| Formula | Space group | System | Method | Remark | Result | experimental value |
|---|---|---|---|---|---|---|
| CaZn3W4O16 | No. 3 | - | r2SCAN | - | calculated band gap Eg 3.52 eV | - |
| ordered Al0.5Ga0.5N | No. 8 | - | PET-OMAD-S (machine-learned potential) | - | compression modulus 189 GPa | - |
| LiBaAs | No. 187 | - | PET-OMAD-S (machine-learned potential) | without LO-TO splitting | top zone-centre optical mode 346 cm^-1 | - |
| HgCd4Se2Te3 | R3m | - | r2SCAN | - | calculated band gap Eg 0.36 eV | - |
| RbNaO6 | C2/m | - | HSE06 | - | lowest zone-center optical phonon frequency (negative if imaginary) -97.27 cm^-1 | - |
| Ruddlesden-Popper distrontium titanate | No. 139 | - | r2SCAN+D3(BJ)-ATM | - | highest zone-center phonon frequency of the computed cell 831.4 cm^-1 | - |
| InAlTe3 | No. 11 | shear strain of +3.6% between the [010] and [001] directions | DD-RSH-CAM | - | calculated band gap Eg 1.36 eV | - |
| ordered CdSiAs0.5P1.5 | No. 5 | at the lattice parameters of Cd2Ge2AsP3 | evGW@r2SCAN | - | calculated band gap Eg 2.09 eV | - |
| YTa2Ru3 | P4/mmm | - | r2SCAN | - | mean density of states in a window of roughly ±0.2 eV centred on EF 0.675 states/eV per atom; free-carrier plasma energy averaged over all directions 3.464 eV; intraband plasma energy for polarisation parallel to the basal plane 3.267 eV; free-carrier plasma energy in the c direction 3.828 eV; direction-averaged ρλ 15.06 10⁻¹⁶ Ω m²; ρ0λ within the basal plane 20.45 10⁻¹⁶ Ω m² | - |
| Pb5Si3 | Amm2 | - | r2SCAN | - | volume 32.4 Å³ per atom | - |
| CsAcOSe | No. 160 | - | PBEsol | - | effective mass of electrons 0.35 m₀ | - |
| zinc-blende CdSe | F-43m | +1.5% uniaxial strain along [111] | r2SCAN | - | calculated band gap Eg 0.98 eV | unstrained CdSe (zincblende, F-43m): band gap = 1.7 eV (300 K) |
| CsKLi2ZrTe4 | P2 | - | PBEsol | - | volume 35.1 Å³ per atom | - |
| YNb2B6 | No. 191 | - | optB86b-vdW | - | calculated band gap Eg 0.00 eV | - |
| Li3Cl2At | No. 44 | - | r2SCAN | - | calculated smallest direct gap 3.906 eV | - |
| Ti3MoAl2 | P-3m1 | - | rev-vdW-DF2 | - | calculated band gap Eg 0.00 eV | - |